Relaxed structures from a DFT study of cyclo[C(CH)CCCHCH] adsorbed on Al-terminated Ni2Al3(10-11)

They can include metastable forms and reference structures, such as a clean host or a free molecule. Learned potentials proposed many of the starting structures, and made any amorphous part.

A slab (Al60C6H3Ni30), relaxed in rev-vdW-DF2 with the first 50 atoms held:
99
Lattice="11.7163 0 0 -5.5533 10.3166 0 0 0 25" pbc="T T F"
Al 5.361 1.13 6
Al 1.908 3.193 6
Al -1.546 5.256 6
Al 6.716 7.32 6
Al 3.262 9.383 6
Al 2.685 0.572 6.107
Al 8.154 1.882 6.054
Al -0.769 2.635 6.107
Al 4.7 3.946 6.054
Al 7.493 4.698 6.107
Al 1.246 6.009 6.054
Al 4.039 6.762 6.107
Al -2.208 8.072 6.054
Al 0.585 8.825 6.107
Al 6.055 10.136 6.054
Ni 9.837 0.777 7.418
Ni 6.383 2.841 7.418
Ni 2.929 4.904 7.418
Ni -0.524 6.967 7.418
Ni -3.978 9.031 7.418
Ni 7.162 0.221 7.528
Ni 3.708 2.284 7.528
Ni 0.254 4.348 7.528
Ni -3.2 6.411 7.528
Ni 5.063 8.474 7.528
Al 2.598 0.427 8.839
Al -0.856 2.49 8.839
Al 7.407 4.553 8.839
Al 3.953 6.617 8.839
Al 0.499 8.68 8.839
Al 5.391 1.179 8.892
Al 8.184 1.932 8.946
Al 1.937 3.243 8.892
Al 4.73 3.995 8.946
Al -1.517 5.306 8.892
Al 1.276 6.059 8.946
Al 6.746 7.369 8.892
Al -2.178 8.122 8.946
Al 3.292 9.433 8.892
Al 6.085 10.185 8.946
Ni 7.074 0.074 10.257
Ni 3.62 2.138 10.257
Ni 0.166 4.201 10.257
Ni -3.287 6.264 10.257
Ni 4.975 8.328 10.257
Ni 0.945 1.582 10.366
Ni 9.207 3.645 10.366
Ni 5.753 5.708 10.366
Ni 2.299 7.771 10.366
Ni -1.155 9.835 10.366
Al 8.105 1.812 11.636
Al 4.622 3.847 11.602
Al 6.009 10.053 11.649
Al 2.607 0.435 11.716
Al -0.847 2.525 11.708
Al 7.426 4.583 11.713
Al 1.197 5.942 11.662
Al 6.784 7.424 11.709
Al -2.241 7.969 11.675
Al 0.533 8.691 11.726
Al 3.316 9.491 11.749
Al 5.407 1.203 11.758
Al 1.951 3.289 11.76
Al 3.967 6.683 11.752
Al -1.5 5.336 11.858
Ni 5.59 5.503 13.03
Ni 9.906 0.88 13.243
Ni 0.835 1.433 13.167
Ni 6.401 2.867 13.211
Ni -1.253 9.648 13.207
Ni 9.079 3.506 13.264
Ni 2.952 4.984 13.269
Ni -0.462 7.073 13.268
Ni 2.286 7.569 13.31
Ni -3.919 9.092 13.293
Al 6.609 7.315 14.324
Al 7.98 1.583 14.398
Al 4.536 3.673 14.374
Al 7.314 4.616 14.449
Al 3.337 9.359 14.429
Al 2.696 0.626 14.484
Al 5.338 1.096 14.474
Al -0.753 2.708 14.482
Al 1.882 3.183 14.462
Al 1.088 5.784 14.46
Al 0.67 8.886 14.477
Al 5.969 9.97 14.466
Al -2.302 7.924 14.572
Al -1.5 5.275 14.701
Al 4.134 6.565 14.723
C 7.655 6.051 15.695
C -2.652 6.333 15.969
C 5.412 7.228 16.137
C 6.807 6.938 16.488
H 5.003 8.058 16.731
C -2.674 7.384 16.963
C -4.005 7.73 17.273
H -1.793 7.817 17.444
H -4.306 8.517 17.965

A slab (Al60C6H3Ni30), relaxed in rev-vdW-DF2 with the first 50 atoms held:
99
Lattice="11.7163 0 0 -5.5533 10.3166 0 0 0 25" pbc="T T F"
Al 5.361 1.13 6
Al 1.908 3.193 6
Al -1.546 5.256 6
Al 6.716 7.32 6
Al 3.262 9.383 6
Al 2.685 0.572 6.107
Al 8.154 1.882 6.054
Al -0.769 2.635 6.107
Al 4.7 3.946 6.054
Al 7.493 4.698 6.107
Al 1.246 6.009 6.054
Al 4.039 6.762 6.107
Al -2.208 8.072 6.054
Al 0.585 8.825 6.107
Al 6.055 10.136 6.054
Ni 9.837 0.777 7.418
Ni 6.383 2.841 7.418
Ni 2.929 4.904 7.418
Ni -0.524 6.967 7.418
Ni -3.978 9.031 7.418
Ni 7.162 0.221 7.528
Ni 3.708 2.284 7.528
Ni 0.254 4.348 7.528
Ni -3.2 6.411 7.528
Ni 5.063 8.474 7.528
Al 2.598 0.427 8.839
Al -0.856 2.49 8.839
Al 7.407 4.553 8.839
Al 3.953 6.617 8.839
Al 0.499 8.68 8.839
Al 5.391 1.179 8.892
Al 8.184 1.932 8.946
Al 1.937 3.243 8.892
Al 4.73 3.995 8.946
Al -1.517 5.306 8.892
Al 1.276 6.059 8.946
Al 6.746 7.369 8.892
Al -2.178 8.122 8.946
Al 3.292 9.433 8.892
Al 6.085 10.185 8.946
Ni 7.074 0.074 10.257
Ni 3.62 2.138 10.257
Ni 0.166 4.201 10.257
Ni -3.287 6.264 10.257
Ni 4.975 8.328 10.257
Ni 0.945 1.582 10.366
Ni 9.207 3.645 10.366
Ni 5.753 5.708 10.366
Ni 2.299 7.771 10.366
Ni -1.155 9.835 10.366
Al 1.197 5.951 11.649
Al -2.26 7.991 11.649
Al 6.011 10.059 11.624
Al 5.465 1.211 11.694
Al 8.123 1.794 11.655
Al -0.85 2.499 11.693
Al 4.645 3.824 11.722
Al 7.418 4.573 11.734
Al 3.956 6.638 11.711
Al 6.752 7.417 11.736
Al 2.627 0.502 11.772
Al 1.947 3.312 11.755
Al -1.476 5.36 11.775
Al 0.52 8.729 11.751
Al 3.32 9.466 11.791
Ni 5.664 5.564 13.129
Ni 0.833 1.385 13.2
Ni 6.44 2.876 13.18
Ni 9.133 3.546 13.186
Ni 2.158 7.616 13.225
Ni -3.957 9.077 13.192
Ni -1.303 9.671 13.189
Ni 9.915 0.865 13.262
Ni 3.024 5.003 13.317
Ni -0.459 7.058 13.312
Al 4.753 1.431 14.206
Al -0.585 2.828 14.4
Al 2.291 2.97 14.388
Al 1.067 5.599 14.402
Al 4.09 6.926 14.445
Al 6.753 7.266 14.428
Al 5.857 9.811 14.403
Al 8.222 1.818 14.45
Al -1.616 5.29 14.495
Al -2.353 7.869 14.463
Al 0.509 8.966 14.528
Al 3.18 9.443 14.508
Al 7.437 4.682 14.624
Al 2.479 0.347 14.717
Al 4.753 4.134 14.801
C 6.316 2.153 15.258
C 1.634 10.048 15.81
C 6.254 3.454 15.995
C 6.929 1.151 16.151
H 1.935 9.477 16.709
C 6.798 3.179 17.285
C 7.209 1.845 17.372
H 6.919 3.914 18.081
H 7.667 1.379 18.246

A slab (Al60C6H3Ni30), relaxed in rev-vdW-DF2 with the first 50 atoms held:
99
Lattice="11.7163 0 0 -5.5533 10.3166 0 0 0 25" pbc="T T F"
Al 5.361 1.13 6
Al 1.908 3.193 6
Al -1.546 5.256 6
Al 6.716 7.32 6
Al 3.262 9.383 6
Al 2.685 0.572 6.107
Al 8.154 1.882 6.054
Al -0.769 2.635 6.107
Al 4.7 3.946 6.054
Al 7.493 4.698 6.107
Al 1.246 6.009 6.054
Al 4.039 6.762 6.107
Al -2.208 8.072 6.054
Al 0.585 8.825 6.107
Al 6.055 10.136 6.054
Ni 9.837 0.777 7.418
Ni 6.383 2.841 7.418
Ni 2.929 4.904 7.418
Ni -0.524 6.967 7.418
Ni -3.978 9.031 7.418
Ni 7.162 0.221 7.528
Ni 3.708 2.284 7.528
Ni 0.254 4.348 7.528
Ni -3.2 6.411 7.528
Ni 5.063 8.474 7.528
Al 2.598 0.427 8.839
Al -0.856 2.49 8.839
Al 7.407 4.553 8.839
Al 3.953 6.617 8.839
Al 0.499 8.68 8.839
Al 5.391 1.179 8.892
Al 8.184 1.932 8.946
Al 1.937 3.243 8.892
Al 4.73 3.995 8.946
Al -1.517 5.306 8.892
Al 1.276 6.059 8.946
Al 6.746 7.369 8.892
Al -2.178 8.122 8.946
Al 3.292 9.433 8.892
Al 6.085 10.185 8.946
Ni 7.074 0.074 10.257
Ni 3.62 2.138 10.257
Ni 0.166 4.201 10.257
Ni -3.287 6.264 10.257
Ni 4.975 8.328 10.257
Ni 0.945 1.582 10.366
Ni 9.207 3.645 10.366
Ni 5.753 5.708 10.366
Ni 2.299 7.771 10.366
Ni -1.155 9.835 10.366
Al 1.207 5.944 11.592
Al -2.24 7.979 11.642
Al 2.622 0.461 11.744
Al 8.103 1.826 11.653
Al 1.971 3.322 11.651
Al 4.693 3.818 11.673
Al 7.428 4.579 11.738
Al 6.8 7.397 11.743
Al 0.498 8.686 11.708
Al 5.987 10.048 11.658
Al 5.429 1.201 11.786
Al -0.824 2.553 11.777
Al -1.494 5.326 11.845
Al 4.035 6.741 11.759
Al 3.294 9.502 11.77
Ni 3.076 4.994 12.977
Ni 0.817 1.383 13.175
Ni 9.113 3.446 13.249
Ni 5.647 5.546 13.178
Ni 2.224 7.613 13.19
Ni -3.953 9.069 13.24
Ni -1.289 9.645 13.222
Ni 9.858 0.869 13.303
Ni 6.378 2.967 13.347
Ni -0.481 7.048 13.297
Al 2.171 3.037 14.205
Al 1.211 5.797 14.25
Al 7.869 1.514 14.403
Al 6.557 7.342 14.42
Al -2.417 7.724 14.413
Al 0.661 9.004 14.422
Al 5.088 1.29 14.457
Al 7.551 4.8 14.476
Al 3.345 9.287 14.471
Al 5.94 9.946 14.482
Al 2.594 0.458 14.572
Al -0.749 2.587 14.633
Al -1.502 5.187 14.647
Al 3.913 6.591 14.732
Al 4.566 4.016 14.78
C 1.235 4.234 15.442
C -0.149 4.052 15.955
C 3.529 5.165 16.234
C 2.101 4.811 16.459
H 4.05 5.397 17.178
C -0.044 4.49 17.32
C 1.256 4.938 17.609
H -0.87 4.52 18.034
H 1.573 5.333 18.575

A slab (Al60C6H3Ni30), relaxed in rev-vdW-DF2 with the first 50 atoms held:
99
Lattice="11.7163 0 0 -5.5533 10.3166 0 0 0 25" pbc="T T F"
Al 5.361 1.13 6
Al 1.908 3.193 6
Al -1.546 5.256 6
Al 6.716 7.32 6
Al 3.262 9.383 6
Al 2.685 0.572 6.107
Al 8.154 1.882 6.054
Al -0.769 2.635 6.107
Al 4.7 3.946 6.054
Al 7.493 4.698 6.107
Al 1.246 6.009 6.054
Al 4.039 6.762 6.107
Al -2.208 8.072 6.054
Al 0.585 8.825 6.107
Al 6.055 10.136 6.054
Ni 9.837 0.777 7.418
Ni 6.383 2.841 7.418
Ni 2.929 4.904 7.418
Ni -0.524 6.967 7.418
Ni -3.978 9.031 7.418
Ni 7.162 0.221 7.528
Ni 3.708 2.284 7.528
Ni 0.254 4.348 7.528
Ni -3.2 6.411 7.528
Ni 5.063 8.474 7.528
Al 2.598 0.427 8.839
Al -0.856 2.49 8.839
Al 7.407 4.553 8.839
Al 3.953 6.617 8.839
Al 0.499 8.68 8.839
Al 5.391 1.179 8.892
Al 8.184 1.932 8.946
Al 1.937 3.243 8.892
Al 4.73 3.995 8.946
Al -1.517 5.306 8.892
Al 1.276 6.059 8.946
Al 6.746 7.369 8.892
Al -2.178 8.122 8.946
Al 3.292 9.433 8.892
Al 6.085 10.185 8.946
Ni 7.074 0.074 10.257
Ni 3.62 2.138 10.257
Ni 0.166 4.201 10.257
Ni -3.287 6.264 10.257
Ni 4.975 8.328 10.257
Ni 0.945 1.582 10.366
Ni 9.207 3.645 10.366
Ni 5.753 5.708 10.366
Ni 2.299 7.771 10.366
Ni -1.155 9.835 10.366
Al 8.09 1.807 11.649
Al 1.189 5.942 11.618
Al -2.245 7.989 11.624
Al -0.845 2.508 11.723
Al 1.958 3.303 11.731
Al 4.634 3.849 11.673
Al 7.411 4.544 11.695
Al 6.8 7.412 11.729
Al 0.516 8.688 11.706
Al 6.008 10.051 11.671
Al 2.648 0.495 11.783
Al 5.414 1.21 11.81
Al -1.499 5.338 11.774
Al 3.991 6.717 11.754
Al 3.3 9.488 11.767
Ni 2.972 5.038 13.08
Ni 5.654 5.585 13.083
Ni 0.885 1.409 13.225
Ni 9.095 3.438 13.222
Ni 2.206 7.584 13.231
Ni -1.267 9.624 13.182
Ni 9.871 0.846 13.277
Ni 6.421 2.921 13.311
Ni -0.483 7.039 13.256
Ni -3.951 9.097 13.255
Al 7.935 1.529 14.422
Al 1.929 3.251 14.391
Al 7.535 4.852 14.408
Al 1.115 5.746 14.386
Al 6.497 7.388 14.393
Al -2.445 7.703 14.375
Al 0.659 8.931 14.434
Al -0.724 2.656 14.489
Al 4.704 3.972 14.537
Al -1.512 5.197 14.481
Al 3.392 9.227 14.457
Al 5.955 10.003 14.51
Al 5.253 1.139 14.553
Al 2.638 0.369 14.675
Al 3.906 6.448 14.841
C 3.365 2.853 15.644
C 3.68 1.447 15.98
C 4.357 5.111 16.319
C 4.022 3.73 16.621
H 5.062 5.545 17.044
C 4.418 1.522 17.219
C 4.615 2.848 17.595
H 4.799 0.66 17.77
H 5.203 3.182 18.451

A slab (Al60C6H3Ni30), relaxed in rev-vdW-DF2 with the first 50 atoms held:
99
Lattice="11.7163 0 0 -5.5533 10.3166 0 0 0 25" pbc="T T F"
Al 5.361 1.13 6
Al 1.908 3.193 6
Al -1.546 5.256 6
Al 6.716 7.32 6
Al 3.262 9.383 6
Al 2.685 0.572 6.107
Al 8.154 1.882 6.054
Al -0.769 2.635 6.107
Al 4.7 3.946 6.054
Al 7.493 4.698 6.107
Al 1.246 6.009 6.054
Al 4.039 6.762 6.107
Al -2.208 8.072 6.054
Al 0.585 8.825 6.107
Al 6.055 10.136 6.054
Ni 9.837 0.777 7.418
Ni 6.383 2.841 7.418
Ni 2.929 4.904 7.418
Ni -0.524 6.967 7.418
Ni -3.978 9.031 7.418
Ni 7.162 0.221 7.528
Ni 3.708 2.284 7.528
Ni 0.254 4.348 7.528
Ni -3.2 6.411 7.528
Ni 5.063 8.474 7.528
Al 2.598 0.427 8.839
Al -0.856 2.49 8.839
Al 7.407 4.553 8.839
Al 3.953 6.617 8.839
Al 0.499 8.68 8.839
Al 5.391 1.179 8.892
Al 8.184 1.932 8.946
Al 1.937 3.243 8.892
Al 4.73 3.995 8.946
Al -1.517 5.306 8.892
Al 1.276 6.059 8.946
Al 6.746 7.369 8.892
Al -2.178 8.122 8.946
Al 3.292 9.433 8.892
Al 6.085 10.185 8.946
Ni 7.074 0.074 10.257
Ni 3.62 2.138 10.257
Ni 0.166 4.201 10.257
Ni -3.287 6.264 10.257
Ni 4.975 8.328 10.257
Ni 0.945 1.582 10.366
Ni 9.207 3.645 10.366
Ni 5.753 5.708 10.366
Ni 2.299 7.771 10.366
Ni -1.155 9.835 10.366
Al -2.27 7.984 11.645
Al 6.017 10.061 11.621
Al 5.462 1.203 11.7
Al 8.129 1.795 11.657
Al -0.843 2.504 11.691
Al 4.656 3.819 11.744
Al 1.206 5.951 11.657
Al 3.954 6.638 11.715
Al 6.747 7.415 11.73
Al 0.514 8.716 11.727
Al 2.62 0.51 11.768
Al 1.954 3.317 11.759
Al 7.408 4.574 11.758
Al -1.469 5.363 11.769
Al 3.323 9.471 11.78
Ni 5.66 5.571 13.142
Ni -1.32 9.668 13.143
Ni 9.954 0.857 13.244
Ni 0.841 1.388 13.22
Ni 6.445 2.831 13.232
Ni 9.129 3.572 13.174
Ni 2.153 7.636 13.246
Ni -3.957 9.077 13.175
Ni 3.032 5.016 13.332
Ni -0.459 7.063 13.303
Al 4.751 1.413 14.22
Al -0.571 2.867 14.389
Al 2.293 2.983 14.401
Al 1.054 5.585 14.397
Al 4.099 6.949 14.45
Al 6.781 7.254 14.408
Al 5.851 9.773 14.398
Al 8.328 1.852 14.453
Al -1.638 5.318 14.488
Al -2.34 7.894 14.471
Al 0.507 8.983 14.462
Al 3.14 9.484 14.482
Al 2.479 0.335 14.712
Al 7.412 4.656 14.707
Al 4.786 4.081 14.801
C 6.515 1.557 15.166
C 6.988 0.142 15.554
C 6.253 3.812 16.243
C 6.558 2.397 16.358
C 7.192 0.259 16.975
H 6.217 4.361 17.195
C 6.96 1.558 17.438
H 1.955 9.746 17.612
H 7.072 1.882 18.473
